DFT results

crystal  symmetry  case  theory  result
W3Mo3Ni2  P4mm  +1.5% shear strain between [001] and [110]  DFT-HSE06  DOS within ~0.2 eV of EF 0.629 states/eV per atom; energy relative to the unstrained structure 1.241 meV per atom; shear stress τ 1.958 GPa
ScTaFeGe2  C2/m  on the lattice of ScZrFeGe2  DFT-r2SCAN  K0 108 GPa
CoH6KZn  P312  -  PBEsol+DMFT  maximum dynamically screened moment of a d shell in the paramagnetic state 0.028 Bohr magnetons; largest instantaneous d-shell magnetic moment 1.186 Bohr magnetons
HfNi7  P-6m2  -  vdW-DF2  DOS within ~0.2 eV of EF 1.577 states/eV per atom; spin polarization near the Fermi level -38.51 %; largest local magnetic moment (spin contribution) 0.263 Bohr magnetons